CeCrGe₃ in P6₃/mmc, hexagonal by r2SCAN meta-GGA => mean interband ε″ (800–2500 nm) 28